DFT results

rev-vdW-DF2 predicts that CH$_3$CHI on ruthenium(0001) with a chd precoverage of 1.9 per nm² (1.59 nm² cell, chd: 1,3-cyclohexadiene) (remark: an adsorbed state may be short-lived) has a Bader charge on the adsorbate (net) of -0.11 e, an adsorption-induced work function shift Δφ of 0.33 eV and a maximum harmonic vibrational wavenumber of the adsorbate of 3017 1/cm.